{"formula": "Ti6N2O", "sg": "P-31m", "xc": "SevenNet-l3i5 (machine-learned potential)", "Voigt–Reuss–Hill shear modulus [GPa]": 77.37, "E_Hill [GPa]": 201.7, "elastic constant C11 [GPa]": 311.5, "elastic constant C12 [GPa]": 116.8, "elastic constant C13 [GPa]": 108.0, "elastic constant C33 [GPa]": 258.4}
{"formula": "Be2SnSiSb3As", "sg": "P1", "xc": "GGA-PBEsol", "Voigt–Reuss–Hill shear modulus [GPa]": 37.36, "E_Hill [GPa]": 92.83, "maximum phonon frequency at Γ (simulation cell) [cm^-1]": 533.1, "energy relative to the composition-weighted average of Be2SnSiAs4 and Be2SnSiSb4 in their I-4 forms [meV atom⁻¹]": 13.72, "ν_VRH": 0.242, "longitudinal wave velocity of the polycrystalline aggregate [km s⁻¹]": 4.625}
{"formula": "LaSeO", "sg": "Cmce", "xc": "SevenNet-l3i5 (machine-learned potential)", "Voigt–Reuss–Hill shear modulus [GPa]": 32.06, "E_Hill [GPa]": 83.97, "maximum phonon frequency at Γ (simulation cell) [cm^-1]": 450.4, "ν_VRH": 0.309, "longitudinal wave velocity of the polycrystalline aggregate [km s⁻¹]": 4.348, "speed of sound (shear waves, polycrystal) [km s⁻¹]": 2.284}
{"formula": "Zr2Rh2Ag", "sg": "P4/mbm", "xc": "SevenNet-l3i5 (machine-learned potential)", "Voigt–Reuss–Hill shear modulus [GPa]": 31.93, "E_Hill [GPa]": 88.79, "elastic constant C11 [GPa]": 165.6, "elastic constant C12 [GPa]": 127.2, "elastic constant C13 [GPa]": 113.3, "elastic constant C33 [GPa]": 177.5}
{"formula": "Cs2PtI2Br2", "sg": "Pmm2", "xc": "r²SCAN", "Voigt–Reuss–Hill shear modulus [GPa]": 5.30, "E_Hill [GPa]": 13.27, "ν_VRH": 0.251, "longitudinal wave velocity of the polycrystalline aggregate [km s⁻¹]": 1.899, "speed of sound (shear waves, polycrystal) [km s⁻¹]": 1.095, "θ_D from elastic constants [K]": 100.4}
{"formula": "Au3Cu2", "sg": "I4/mmm", "xc": "MACE-MPA-0 (machine-learned potential)", "Voigt–Reuss–Hill shear modulus [GPa]": 28.79, "E_Hill [GPa]": 80.50, "elastic constant C11 [GPa]": 164.9, "elastic constant C12 [GPa]": 108.4, "elastic constant C13 [GPa]": 124.0, "elastic constant C33 [GPa]": 142.5}
{"formula": "CaZnGe2N4", "sg": "I-4", "xc": "MACE-MPA-0 (machine-learned potential)", "Voigt–Reuss–Hill shear modulus [GPa]": 58.25, "E_Hill [GPa]": 152.6, "elastic constant C11 [GPa]": 247.4, "elastic constant C12 [GPa]": 88.00, "elastic constant C13 [GPa]": 120.5, "elastic constant C33 [GPa]": 126.5}
{"formula": "LaAuPt2", "sg": "Cmcm", "xc": "PET-MAD-S 1.6 (machine-learned potential)", "Voigt–Reuss–Hill shear modulus [GPa]": 24.86, "E_Hill [GPa]": 69.63, "maximum phonon frequency at Γ (simulation cell) [cm^-1]": 145.8, "ν_VRH": 0.401, "longitudinal wave velocity of the polycrystalline aggregate [km s⁻¹]": 3.224, "speed of sound (shear waves, polycrystal) [km s⁻¹]": 1.314}
{"formula": "chalcopyrite-type zinc silicon diphosphide", "xc": "r²SCAN", "Voigt–Reuss–Hill shear modulus [GPa]": 60.36, "E_Hill [GPa]": 149.3, "elastic constant C11 [GPa]": 150.7, "elastic constant C12 [GPa]": 63.19, "elastic constant C13 [GPa]": 68.41, "elastic constant C33 [GPa]": 149.2}
{"formula": "La6PS5", "sg": "C2/m", "xc": "PET-MAD-S 1.6 (machine-learned potential)", "Voigt–Reuss–Hill shear modulus [GPa]": 43.69, "E_Hill [GPa]": 111.9, "ν_VRH": 0.281, "longitudinal wave velocity of the polycrystalline aggregate [km s⁻¹]": 5.110, "speed of sound (shear waves, polycrystal) [km s⁻¹]": 2.822, "θ_D from elastic constants [K]": 316.6}
{"formula": "ScPdCu2Ni2", "sg": "Imm2", "xc": "PET-OMat-S (machine-learned potential)", "Voigt–Reuss–Hill shear modulus [GPa]": 64.74, "E_Hill [GPa]": 169.5, "maximum phonon frequency at Γ (simulation cell) [cm^-1]": 353.2, "energy relative to the composition-weighted average of ScPdNi4 and ScPdCu4 in their F-43m forms [meV atom⁻¹]": -13.13, "ν_VRH": 0.309, "longitudinal wave velocity of the polycrystalline aggregate [km s⁻¹]": 5.333}
{"formula": "CaRu2O6", "sg": "P-31m", "xc": "SevenNet-0 (machine-learned potential)", "Voigt–Reuss–Hill shear modulus [GPa]": 26.53, "E_Hill [GPa]": 72.70, "elastic constant C11 [GPa]": 149.4, "elastic constant C12 [GPa]": 103.2, "elastic constant C13 [GPa]": 64.33, "elastic constant C33 [GPa]": 107.7}
{"formula": "RaCd2As2", "sg": "P-3m1", "xc": "PET-MAD-S 1.6 (machine-learned potential)", "Voigt–Reuss–Hill shear modulus [GPa]": 14.39, "E_Hill [GPa]": 39.00, "elastic constant C11 [GPa]": 74.25, "elastic constant C12 [GPa]": 28.02, "elastic constant C13 [GPa]": 31.92, "elastic constant C33 [GPa]": 71.30}
{"formula": "Ti2WB2", "sg": "P4/mbm", "xc": "PET-OMat-S (machine-learned potential)", "Voigt–Reuss–Hill shear modulus [GPa]": 160.3, "E_Hill [GPa]": 390.6, "elastic constant C11 [GPa]": 461.7, "elastic constant C12 [GPa]": 108.2, "elastic constant C13 [GPa]": 139.9, "elastic constant C33 [GPa]": 384.6}
{"formula": "Zn2WMoN4", "sg": "P-6m2", "xc": "GGA-PBEsol", "Voigt–Reuss–Hill shear modulus [GPa]": 115.6, "E_Hill [GPa]": 305.0, "elastic constant C11 [GPa]": 551.1, "elastic constant C12 [GPa]": 204.3, "elastic constant C13 [GPa]": 137.6}
{"formula": "V3NiPt", "sg": "Cmcm", "xc": "PET-OMat-S (machine-learned potential)", "Voigt–Reuss–Hill shear modulus [GPa]": 48.44, "E_Hill [GPa]": 134.8, "maximum phonon frequency at Γ (simulation cell) [cm^-1]": 309.5, "ν_VRH": 0.392, "longitudinal wave velocity of the polycrystalline aggregate [km s⁻¹]": 5.153, "speed of sound (shear waves, polycrystal) [km s⁻¹]": 2.176}
{"formula": "SnGe3SSe3", "sg": "Pm", "xc": "r²SCAN", "remark": "doubtful: the cell is unstable against strain in DFT", "Voigt–Reuss–Hill shear modulus [GPa]": 19.79, "E_Hill [GPa]": 49.69, "ν_VRH": 0.255, "longitudinal wave velocity of the polycrystalline aggregate [km s⁻¹]": 3.413, "speed of sound (shear waves, polycrystal) [km s⁻¹]": 1.956, "θ_D from elastic constants [K]": 223.4}
{"formula": "Cd6SSe4Te", "sg": "C2", "xc": "PET-MAD-S 1.6 (machine-learned potential)", "Voigt–Reuss–Hill shear modulus [GPa]": 14.58, "E_Hill [GPa]": 39.66, "ν_VRH": 0.360, "longitudinal wave velocity of the polycrystalline aggregate [km s⁻¹]": 3.498, "speed of sound (shear waves, polycrystal) [km s⁻¹]": 1.636, "θ_D from elastic constants [K]": 178.1}
{"formula": "InAlGaBP4", "sg": "Pm", "xc": "SevenNet-l3i5 (machine-learned potential)", "Voigt–Reuss–Hill shear modulus [GPa]": 32.56, "E_Hill [GPa]": 83.39, "energy relative to the composition-weighted average of InAl2BP4 and InGa2BP4 in their Amm2 forms [meV atom⁻¹]": -0.033, "ν_VRH": 0.281, "empirical-model Hv [GPa]": 4.917, "longitudinal wave velocity of the polycrystalline aggregate [km s⁻¹]": 5.371}
{"formula": "Sr2AlGeAs", "sg": "P2_1/m", "xc": "GGA-PBEsol", "Voigt–Reuss–Hill shear modulus [GPa]": 18.60, "E_Hill [GPa]": 46.78, "maximum phonon frequency at Γ (simulation cell) [cm^-1]": 395.8, "ν_VRH": 0.258, "longitudinal wave velocity of the polycrystalline aggregate [km s⁻¹]": 3.752, "speed of sound (shear waves, polycrystal) [km s⁻¹]": 2.143}
{"formula": "CoCu4", "sg": "R-3m", "xc": "MEAM (force field)", "Voigt–Reuss–Hill shear modulus [GPa]": 56.50, "E_Hill [GPa]": 151.7, "elastic constant C11 [GPa]": 257.0, "elastic constant C12 [GPa]": 120.6, "elastic constant C13 [GPa]": 107.1, "elastic constant C33 [GPa]": 261.8}
{"formula": "K2HfHF5", "sg": "Amm2", "xc": "r²SCAN", "Voigt–Reuss–Hill shear modulus [GPa]": 29.77, "E_Hill [GPa]": 76.67, "ν_VRH": 0.288, "longitudinal wave velocity of the polycrystalline aggregate [km s⁻¹]": 4.503, "θ_D from elastic constants [K]": 345.3}
{"formula": "KCd2Zn2As3", "sg": "R-3m", "xc": "GGA-PBEsol", "Voigt–Reuss–Hill shear modulus [GPa]": 21.89, "E_Hill [GPa]": 55.97, "elastic constant C11 [GPa]": 100.6, "elastic constant C12 [GPa]": 34.16, "elastic constant C13 [GPa]": 19.29, "elastic constant C33 [GPa]": 54.55}
{"formula": "Tl4CdHgSe4", "sg": "P2/m", "xc": "GGA-PBEsol", "Voigt–Reuss–Hill shear modulus [GPa]": 6.99, "E_Hill [GPa]": 18.63, "maximum phonon frequency at Γ (simulation cell) [cm^-1]": 255.6, "energy relative to the composition-weighted average of Tl2HgSe2 and Tl2CdSe2 in their Pbam forms [meV atom⁻¹]": 0.263, "ν_VRH": 0.333, "longitudinal wave velocity of the polycrystalline aggregate [km s⁻¹]": 1.829}
{"formula": "Ti2NiPd", "sg": "Cmmm", "xc": "EAM (force field)", "remark": "doubtful: it relaxed to a cell whose proportions differ from the given one's by over 8%", "Voigt–Reuss–Hill shear modulus [GPa]": 31.64, "E_Hill [GPa]": 87.69, "elastic constant C11 [GPa]": 148.1, "elastic constant C12 [GPa]": 104.9, "elastic constant C13 [GPa]": 129.3, "elastic constant C33 [GPa]": 143.3}
{"formula": "Zn3STe2", "sg": "Cc", "xc": "PET-MAD-S 1.6 (machine-learned potential)", "Voigt–Reuss–Hill shear modulus [GPa]": 26.94, "E_Hill [GPa]": 69.30, "maximum phonon frequency at Γ (simulation cell) [cm^-1]": 290.1, "ν_VRH": 0.286, "longitudinal wave velocity of the polycrystalline aggregate [km s⁻¹]": 4.115, "speed of sound (shear waves, polycrystal) [km s⁻¹]": 2.253}
{"formula": "MgPbSe2", "sg": "R3m", "xc": "MACE-MPA-0 (machine-learned potential)", "Voigt–Reuss–Hill shear modulus [GPa]": 23.07, "E_Hill [GPa]": 59.89, "elastic constant C11 [GPa]": 73.71, "elastic constant C12 [GPa]": 39.20, "elastic constant C13 [GPa]": 29.27, "elastic constant C33 [GPa]": 103.8}
{"formula": "silver zinc phosphate", "sg": "I-4", "xc": "SevenNet-l3i5 (machine-learned potential)", "Voigt–Reuss–Hill shear modulus [GPa]": 17.34, "E_Hill [GPa]": 48.09, "elastic constant C11 [GPa]": 97.15, "elastic constant C12 [GPa]": 55.19, "elastic constant C13 [GPa]": 63.50, "elastic constant C33 [GPa]": 80.86}
{"formula": "Ti5NbAl2C4", "sg": "P-3m1", "xc": "MACE-MPA-0 (machine-learned potential)", "Voigt–Reuss–Hill shear modulus [GPa]": 101.2, "E_Hill [GPa]": 245.5, "elastic constant C11 [GPa]": 345.9, "elastic constant C12 [GPa]": 111.2, "elastic constant C13 [GPa]": 62.00, "elastic constant C33 [GPa]": 190.3}
{"formula": "CoAg", "sg": "P-3m1", "xc": "MACE-MPA-0 (machine-learned potential)", "Voigt–Reuss–Hill shear modulus [GPa]": 44.24, "E_Hill [GPa]": 118.5, "elastic constant C11 [GPa]": 196.2, "elastic constant C12 [GPa]": 108.6, "elastic constant C13 [GPa]": 69.56, "elastic constant C33 [GPa]": 218.4}
{"formula": "ZrTi3C2Se2", "sg": "P3m1", "xc": "optPBE-vdW", "Voigt–Reuss–Hill shear modulus [GPa]": 111.1, "E_Hill [GPa]": 268.7, "elastic constant C11 [GPa]": 283.2, "elastic constant C12 [GPa]": 78.20, "elastic constant C13 [GPa]": 90.78}
{"formula": "Rh4Ni3Ge", "sg": "I4/mmm", "xc": "PET-OMat-S (machine-learned potential)", "Voigt–Reuss–Hill shear modulus [GPa]": 80.81, "E_Hill [GPa]": 214.8, "elastic constant C11 [GPa]": 298.8, "elastic constant C12 [GPa]": 137.2, "elastic constant C13 [GPa]": 187.2, "elastic constant C33 [GPa]": 266.1}